Computed values

PET-MAD-S 1.6 (machine-learned potential) gives FrGaP (Immm, #71) a mean atomic volume of 34.3 Å³/atom.